An O atom (bonded to 1 In and 2 Ga; to 2 In and 2 Ga without the defect; 1.68 Å from the defect) at an O vacancy (charge +2; the missing O was bonded to 1 In and 2 Ga; nearest metals Ga at 2.0 Å, In at 2.6 Å, Zn at 2.8 Å, Ga at 2.8 Å and Ga at 3.2 Å) in amorphous InGaZnO4 of low density (5.24 g/cm³) was studied in DFT (r2SCAN) (remark: not checked against measurements; a learned potential made the glass; includes a lasting rearrangement of the glass; without the cell's charged background, about 0.2 eV higher per unit of positive charge; with the core hole its sign may differ), where its O 1s XPS binding energy shift (initial-state approximation) referenced to the mean of all O sites in the defect-free film equals 0.47 eV and its O 1s binding energy shift without final-state effects, relative to the same atom in the absence of the defect equals 0.27 eV.
Within DLPNO-CCSD(T)/CBS//B3LYP-D4 plus ωB97M-V/SMD solvation, aqueous HF attack on the Si-H bond of SiH2(SiH3)-H, a cluster model of silicon, in the presence of H3O⁺ (3 extra explicit H2O, [preassociated etchant] = 1 M, direct route, no adduct) (remark: this method missed its lab check; the change with temperature is unreliable) is found to have a log10 of the reaction rate per bond in 1/s from the Eyring equation at 80 °C with the preassociated etchant complex at 1 M of -4.6.
the surface reaction NbCl5_ad → NbCl4_ad + Cl_ad on Si-terminated NbSi2(10-12) in the presence of 16.9 coadsorbed Nb per nm² (lateral cell area: 1.53 nm²) was studied in RPBE//rev-vdW-DF2 (remark: the surface itself rearranges; counts from the reactant's rearranged layer; the top may be too high, as its layer is in a higher form than the reactant's; the layer is metastable; only an estimate, as no saddle converged), where its transition-state level on the energy profile, with the gas-phase reactant as zero equals -4.58 eV.
Within LAK on r2SCAN geometries, Mg-doped GaAlAs2 (P-4m2, 3.12% of Ga sites substituted, 3.4×10²⁰ cm⁻³) (ordered alloy, periodic dopants in charge state q = 0, undoped lattice parameters from r2SCAN, w/o SOC) (remark: the same calculation in HSE06 missed its lab check) is found to have a calculated bandgap shift of the undoped host with the same number of holes and a uniform compensating background of 0.004 eV, an optical bandgap increase of the undoped host with as many holes in a homogeneous neutralizing background of 0.156 eV, an optical effective mass for the same hole doping modelled by a uniform neutralising background instead of dopants of 0.484 m₀ and an unscreened ħω_p (undoped host, same hole concentration in jellium) of 0.988 eV.